Simulation summary

DFT (LDA) gives the (0001) surface plane of β-Si₃N₄ (d_slab = 5.9 Å) (remark: doubtful: it includes the strain energy of another functional's geometry) a specific surface energy of 2.95 J/m². Experiment gives Si3N4 (phase not stated) a mean surface energy of 1.8 J/m² (powder, clean, not oxidised).
WC gives the (100) surface plane of LaOs₂Si₂ (I4/mmm, tetragonal) (d_slab = 8.4 Å) (remark: doubtful: it includes the strain energy of another functional's geometry) a specific surface energy of 2.42 J/m².
PET-OMat-S (machine-learned potential) predicts that the (101̄0) surface plane of CaLiAs (P6̄2m, hexagonal) (d_slab = 6.2 Å) has a specific surface energy of 0.88 J/m².
DFT-PBEsol predicts that the (111) surface plane of bcc Fe (Im3̄m, cubic) (d_slab = 7.2 Å) has a specific surface energy of 3.21 J/m². Experimentally, Fe (Im-3m) has a mean surface energy of 1.95 J/m².
DFT-PBEsol predicts that the (111) surface of Au3Cu (Pm-3m) (9.2 Å film) has a specific surface energy of 1.09 J/m².
MACE-MPA-0 (machine-learned potential) gives the (100) surface plane of AgCuIn₄ (I422, tetragonal) (d_slab = 6.8 Å) a specific surface energy of 0.49 J/m².
MACE-MPA-0 (machine-learned potential) predicts that the (100) surface plane of tetragonal SrTiO₃ (d_slab = 5.5 Å) has a specific surface energy of 0.79 J/m².
DFT-PBE gives the (001) surface plane of tetragonal rutile VO₂ (d_slab = 7.1 Å) a specific surface energy of 1.23 J/m².
DFT (LDA) gives the (112̄0) surface plane of AlIr (R3̄m, rhombohedral) (d_slab = 4.2 Å) a specific surface energy of 2.56 J/m².
DFT-PBE predicts that the (001) surface of YIn2N3 (Immm) (5.0 Å film) has a specific surface energy of 1.91 J/m².
DFT-PBEsol predicts that the (112̄0) surface plane of hcp Pt (d_slab = 9.7 Å) (remark: doubtful: it includes the strain energy of another functional's geometry) has a specific surface energy of 2.09 J/m². As measured, Pt (phase not stated) has a mean surface energy of 2.28 J/m² (at melting point).
PBE+D3(BJ) gives the (010) surface plane of Cu₂SnS₃ (Cc, monoclinic) (d_slab = 5.7 Å) (remark: doubtful: it includes the strain energy of another functional's geometry) a specific surface energy of 0.69 J/m².
DFT-PBEsol predicts that the (010) surface plane of HfPtSi₂ (Pmc2₁, orthorhombic) (d_slab = 13.6 Å) has a specific surface energy of 2.67 J/m².
SevenNet-l3i5 (machine-learned potential) gives the (010) surface plane of SnGe₂N₄ (P2₁/m, monoclinic) (d_slab = 6.4 Å) a specific surface energy of 1.59 J/m².
AM05 gives the (112̄0) surface plane of NiZnInBi (P3m1, trigonal) (d_slab = 8.6 Å) (remark: doubtful: it includes the strain energy of another functional's geometry) a specific surface energy of 0.92 J/m².
DFT-PBEsol predicts that the (111) surface plane of cubic Mg₂Sn (d_slab = 15.6 Å) has a specific surface energy of 0.51 J/m².
DFT-PBEsol predicts that the (112̄0) surface plane of In₂Al₃P₂As₃ (R3m, rhombohedral) (d_slab = 8.1 Å) has a specific surface energy of 0.69 J/m².
DFT (LDA) gives the (100) surface plane of ThCr2Si2-type YIr₂Si₂ (d_slab = 10.0 Å) a specific surface energy of 2.45 J/m².
DFT (LDA) gives the (001) surface plane of rock-salt PbS (d_slab = 11.8 Å) (remark: doubtful: it includes the strain energy of another functional's geometry) a specific surface energy of 0.31 J/m².
DFT-PBEsol predicts that the (001) surface of cubic CsO4Cl (F-43m) (16.2 Å film) has a specific surface energy of 0.09 J/m².
PET-MAD-S 1.6 (machine-learned potential) gives the (100) surface plane of ordered Ga₀.₅Al₀.₅ (Cmmm, orthorhombic) (d_slab = 18.2 Å) a specific surface energy of 0.71 J/m².
PBE+D3(BJ) predicts that the (111) surface plane of δ′-LiAl₃ (d_slab = 11.6 Å) (remark: doubtful: it includes the strain energy of another functional's geometry) has a specific surface energy of 1.13 J/m².
PET-MAD-S 1.6 (machine-learned potential) gives the (100) surface of Sc4InN5 (C2/m) (4.6 Å film) a specific surface energy of 3.56 J/m².
DFT-PBE gives the (101̄0) surface plane of AlCu (R3̄m, rhombohedral) (d_slab = 4.8 Å) (remark: doubtful: it includes the strain energy of another functional's geometry) a specific surface energy of 1.02 J/m².
DFT-r2SCAN gives the (112̄0) surface plane of CaIn₂ (P6₃/mmc, hexagonal) (d_slab = 9.7 Å) (remark: doubtful: it includes the strain energy of another functional's geometry) a specific surface energy of 0.86 J/m².
DFT (LDA) gives the (100) surface plane of In₃AsSb₂ (I4̄m2, tetragonal) (d_slab = 4.5 Å) (remark: doubtful: it includes the strain energy of another functional's geometry) a specific surface energy of 0.48 J/m².
vdW-DF2 predicts that the (100) surface of Cu2Sb-type MnAlGe (P4/nmm) (7.8 Å film) (remark: doubtful: it includes the strain energy of another functional's geometry) has a specific surface energy of 0.94 J/m².
DFT-PBE gives the (001) surface plane of B27 TiSi (d_slab = 12.4 Å) (remark: doubtful: it includes the strain energy of another functional's geometry) a specific surface energy of 2.43 J/m².
DFT-PBE predicts that the (100) surface plane of CsVAs₂Te₇ (C2, monoclinic) (d_slab = 15.9 Å) has a specific surface energy of 0.15 J/m².
DFT-PBE gives the (010) surface plane of TiRuO₄ (Cmmm, orthorhombic) (d_slab = 13.3 Å) a specific surface energy of 0.49 J/m².
DFT-PBE predicts that the (112̄0) surface plane of AgAl (R3̄m, rhombohedral) (d_slab = 10.2 Å) (remark: doubtful: it includes the strain energy of another functional's geometry) has a specific surface energy of 0.80 J/m².
PET-OMAD-S (machine-learned potential) gives the (101̄1) surface plane of Li₂SnN₂ (P3̄m1, trigonal) (d_slab = 10.1 Å) a specific surface energy of 0.80 J/m².